Crystal & Space group & Method & Ionization energy I from DFT-HSE06 [eV] & Electron affinity χ of the lowest-energy surface calculated with HSE06 [eV] \\
\hline
BaCs2Te2 (0001) surface & P-3m1, no. 164 & HSE06, as a correction to r2SCAN+rVV10 & 2.40 & -0.38 \\